Computed values

When cubic SrTiO3 (Pm-3m) (+1.5% uniaxial strain along [111], other dimensions held) is calculated with HSE06 (remark: doubtful: it includes the strain energy of another functional's geometry), the strain energy Es is -3.895 meV/atom.
When a freestanding sheet of BiTeCl (uniaxially strained by +0.8% along a shortest lattice vector) is calculated with PBE+D3, the strain energy Es is 0.435 meV/atom and the in-plane uniaxial stress (+ tensile, − compressive) is 0.253 N/m.